Computed values

## amorphous In-Ga mixed oxide with a molar In-to-Ga ratio of 2:1, In atom (bonded to 6 O; 2.82 Å from the defect) at interstitial H (charge -1; as a hydroxyl; nearest metals Ga at 2.6 Å, In at 2.7 Å, In at 2.7 Å, In at 2.8 Å and Ga at 3.0 Å)
HSE06 on r2SCAN geometries results
remark: such values missed their lab check, which had only other elements; a learned potential made the glass; it may ionize in a larger cell; metals trap two of the electrons, and in HSE06 such forms are almost never as stable as charge +1
¹¹⁵In quadrupolar coupling constant C_Q: 148 MHz

## amorphous In-Zn oxide (In:Zn = 1:1), In atom (bonded to 6 O; 2.92 Å from the defect) at interstitial H (charge +1; as a hydroxyl; nearest metals Zn at 2.2 Å, In at 2.6 Å, In at 2.7 Å, In at 2.7 Å and In at 2.9 Å)
LAK on r2SCAN geometries results
remark: such values missed their lab check, which had only other elements; a learned potential made the glass
¹¹⁵In quadrupolar coupling constant C_Q: 182 MHz

## amorphous In-Zn oxide (In:Zn = 1:2), In atom (bonded to 5 O; 3.86 Å from the defect) at an O vacancy with one H 2.6 Å away (charge -1; as H on metal; the missing O was bonded to 2 In and 1 Zn; the metals nearest to the vacant site are Zn at 1.7 Å, In at 1.7 Å, In at 1.9 Å, In at 3.2 Å and Zn at 3.7 Å)
HSE06 on r2SCAN geometries results
remark: such values missed their lab check, which had only other elements; a learned potential made the glass; metals trap two of the electrons, and in HSE06 such forms are almost never as stable as charge +1
¹¹⁵In quadrupolar coupling constant C_Q: 201 MHz

## In-Ga-Zn oxide (amorphous, 2:3:1 metal atomic ratio), In atom (bonded to 6 O at 2.14 to 2.23 Å), defect-free, quenched sample 6
LAK on r2SCAN geometries results
remark: such values missed their lab check, which had only other elements; a learned potential made the glass
¹¹⁵In quadrupolar coupling constant C_Q: -154 MHz

## amorphous In-Zn mixed oxide with a molar In-to-Zn ratio of 2:1, In atom (bonded to 5 O and 1 H; to 6 O without the defect; 2.00 Å from the defect) at an O vacancy holding one H (charge -1; as H on metal; the missing O was bonded to 3 In; nearest metals In at 1.9 Å, In at 2.0 Å, In at 2.7 Å, Zn at 3.0 Å and Zn at 3.1 Å)
LAK on r2SCAN geometries results
remark: such values missed their lab check, which had only other elements; a learned potential made the glass; it may ionize in a larger cell; metals trap two of the electrons, and in HSE06 such forms are almost never as stable as charge +1
¹¹⁵In quadrupolar coupling constant C_Q: -224 MHz

## In-Ga-Zn oxide (amorphous, 1:3:6 metal atomic ratio), In atom (bonded to 6 O; 3.46 Å from the defect) at interstitial H (charge +1; as a hydroxyl; nearest metals Ga at 2.4 Å, Ga at 2.5 Å, Zn at 2.6 Å, Zn at 2.7 Å and Ga at 2.9 Å)
HSE06 on r2SCAN geometries results
remark: such values missed their lab check, which had only other elements; a learned potential made the glass
¹¹⁵In quadrupolar coupling constant C_Q: 234 MHz

## In-Ga-Zn oxide (amorphous, 5:1:6 metal atomic ratio), In atom (bonded to 5 O; to 6 O without the defect; 3.91 Å from the defect) at interstitial H (charge -1; as a hydroxyl; nearest metals Zn at 2.3 Å, Zn at 2.4 Å, Zn at 2.5 Å, In at 2.5 Å and Zn at 2.8 Å)
r²SCAN results
remark: such values missed their lab check, which had only other elements; a learned potential made the glass; it may ionize in a larger cell; metals trap two of the electrons, and in HSE06 such forms are almost never as stable as charge +1; the sign means little, as η is near 1
¹¹⁵In quadrupolar coupling constant C_Q: 153 MHz
quadrupolar asymmetry parameter η$_Q$: 0.93

## In-Ga-Zn oxide (amorphous, 2:1:3 metal atomic ratio), In atom (bonded to 6 O; to 5 O without the defect; 3.89 Å from the defect) at interstitial H (charge +1; as a hydroxyl; nearest metals Zn at 2.5 Å, Zn at 2.5 Å, Zn at 2.6 Å, In at 2.7 Å and In at 3.2 Å)
HSE06 on r2SCAN geometries results
remark: such values missed their lab check, which had only other elements; a learned potential made the glass; includes a lasting rearrangement of the glass
¹¹⁵In quadrupolar coupling constant C_Q: 98 MHz

## In-Ga-Zn oxide (amorphous, 10:1:1 metal atomic ratio), In atom (bonded to 5 O at 2.03 to 2.22 Å), defect-free, quenched sample 6
r2SCAN with semicore states results
remark: such values missed their lab check, which had only other elements; a learned potential made the glass
¹¹⁵In quadrupolar coupling constant C_Q: 211 MHz

## In-Ga-Zn oxide (amorphous, 3:1:1 metal atomic ratio), In atom (bonded to 5 O; 3.37 Å from the defect) at an O vacancy (charge +2; the missing O was bonded to 3 In and 1 Zn; nearest metals In at 2.5 Å, In at 2.6 Å, Zn at 2.7 Å, In at 2.9 Å and In at 3.4 Å)
LAK on r2SCAN geometries results
remark: such values missed their lab check, which had only other elements; a learned potential made the glass
¹¹⁵In quadrupolar coupling constant C_Q: -228 MHz

## glassy In$_2$O$_3$, In atom (bonded to 6 O; 3.29 Å from the defect) at interstitial H (charge -1; as H on metal; nearest metals In at 1.9 Å, In at 2.1 Å, In at 2.9 Å, In at 3.3 Å and In at 3.4 Å)
HSE06 on r2SCAN geometries results
remark: such values missed their lab check, which had only other elements; a learned potential made the glass; usually not the lowest form at this charge
¹¹⁵In quadrupolar coupling constant C_Q: -185 MHz

## In-Ga-Zn oxide (amorphous, 1:4:1 metal atomic ratio), In atom (bonded to 6 O; 3.66 Å from the defect) at an O vacancy (charge 0; the missing O was bonded to 2 Ga and 1 Zn; nearest metals Ga at 1.5 Å, Ga at 1.6 Å, Zn at 2.2 Å, Zn at 3.6 Å and Zn at 3.6 Å)
LAK on r2SCAN geometries results
remark: such values missed their lab check, which had only other elements; a learned potential made the glass
¹¹⁵In quadrupolar coupling constant C_Q: -100 MHz

## amorphous In-Ga mixed oxide with a molar In-to-Ga ratio of 1:2, In atom (bonded to 6 O; 2.91 Å from the defect) at interstitial H (charge +1; as a hydroxyl; nearest metals Ga at 2.3 Å, Ga at 2.5 Å, Ga at 2.6 Å, In at 2.8 Å and In at 2.9 Å)
r²SCAN results
remark: such values missed their lab check, which had only other elements; a learned potential made the glass
¹¹⁵In quadrupolar coupling constant C_Q: 192 MHz
quadrupolar asymmetry parameter η$_Q$: 0.83

## In-Ga-Zn oxide (amorphous, 4:1:1 metal atomic ratio), In atom (neighbours O at 2.11, 2.13, 2.15, 2.15 and 2.19 Å; H at 1.95 Å; nearest metal In at 2.98 Å; 1.95 Å from the defect) at an O vacancy holding two H (charge +2; as one H on metal and a hydroxyl; the missing O was bonded to 4 In; nearest metals In at 2.1 Å, In at 2.3 Å, In at 2.5 Å, In at 2.6 Å and Ga at 3.3 Å)
r²SCAN results
remark: such values missed their lab check, which had only other elements; a learned potential made the glass; the sign means little, as η is near 1
¹¹⁵In quadrupolar coupling constant C_Q: 102 MHz
quadrupolar asymmetry parameter η$_Q$: 0.99

## amorphous In-Zn mixed oxide with a molar In-to-Zn ratio of 5:1, In atom (bonded to 5 O; 3.93 Å from the defect) at interstitial H (charge +1; as a hydroxyl; nearest metals Zn at 2.4 Å, In at 2.7 Å, In at 2.8 Å, In at 3.0 Å and In at 3.5 Å)
r²SCAN results
remark: such values missed their lab check, which had only other elements; a learned potential made the glass
¹¹⁵In quadrupolar coupling constant C_Q: 250 MHz
quadrupolar asymmetry parameter η$_Q$: 0.75

## amorphous In-Ga oxide (In:Ga = 1:1), In atom (bonded to 5 O; 3.75 Å from the defect) at an O vacancy (charge 0; the missing O was bonded to 2 In and 2 Ga; nearest metals Ga at 1.3 Å, In at 1.9 Å, In at 2.2 Å, Ga at 2.6 Å and Ga at 3.6 Å)
LAK on r2SCAN geometries results
remark: such values missed their lab check, which had only other elements; a learned potential made the glass
¹¹⁵In quadrupolar coupling constant C_Q: 362 MHz

## amorphous In-Ga-Zn oxide (In:Ga:Zn = 2:1:2), In atom (with a share of the trapped electrons; neighbours O at 2.16, 2.27, 2.27 and 2.36 Å; nearest metal In at 3.04 Å; 1.6 Å from the defect) at an O vacancy with one H 2.3 Å away (charge -1; as H on metal; the missing O was bonded to 2 In and 1 Zn; the metals nearest to the vacant site are In at 1.6 Å, In at 1.8 Å, Zn at 2.3 Å, Zn at 2.8 Å and Zn at 3.3 Å)
LAK on r2SCAN geometries results
remark: such values missed their lab check, which had only other elements; a learned potential made the glass; metals trap two of the electrons, and in HSE06 such forms are almost never as stable as charge +1
¹¹⁵In quadrupolar coupling constant C_Q: -162 MHz
quadrupolar asymmetry parameter η$_Q$: 0.42

## amorphous In-Ga-Zn oxide (In:Ga:Zn = 3:2:1), In atom (bonded to 6 O; 2.66 Å from the defect) at interstitial H (charge -1; as H on metal; nearest metals In at 1.8 Å, In at 1.9 Å, In at 2.7 Å, In at 3.0 Å and Zn at 3.2 Å)
HSE06 on r2SCAN geometries results
remark: such values missed their lab check, which had only other elements; a learned potential made the glass; usually not the lowest form at this charge
¹¹⁵In quadrupolar coupling constant C_Q: 374 MHz

## amorphous In-Ga oxide (In:Ga = 3:1), In atom (bonded to 5 O; 2.77 Å from the defect) at interstitial H (charge -1; as a hydroxyl; nearest metals In at 2.5 Å, In at 2.6 Å, In at 2.8 Å, In at 3.0 Å and In at 3.3 Å)
LAK on r2SCAN geometries results
remark: such values missed their lab check, which had only other elements; a learned potential made the glass; it may ionize in a larger cell; metals trap two of the electrons, and in HSE06 such forms are almost never as stable as charge +1
¹¹⁵In quadrupolar coupling constant C_Q: -250 MHz

## amorphous In-Ga mixed oxide with a molar In-to-Ga ratio of 1:5, In atom (bonded to 6 O; 3.53 Å from the defect) at an O vacancy (charge 0; the missing O was bonded to 3 Ga; nearest metals Ga at 1.4 Å, Ga at 1.8 Å, Ga at 2.2 Å, Ga at 3.4 Å and Ga at 3.4 Å)
HSE06 on r2SCAN geometries results
remark: such values missed their lab check, which had only other elements; a learned potential made the glass
¹¹⁵In quadrupolar coupling constant C_Q: 250 MHz

## amorphous InGaZnO4 (cooled at 3 K/ps), In atom (bonded to 5 O; 3.59 Å from the defect) at an O vacancy holding one H (charge -1; as H on metal; the missing O was bonded to 2 In and 1 Zn; nearest metals In at 1.8 Å, In at 1.9 Å, Zn at 2.2 Å, Ga at 3.3 Å and Zn at 3.5 Å)
HSE06 on r2SCAN geometries results
remark: such values missed their lab check, which had only other elements; a learned potential made the glass; it may ionize in a larger cell; metals trap two of the electrons, and in HSE06 such forms are almost never as stable as charge +1
¹¹⁵In quadrupolar coupling constant C_Q: -104 MHz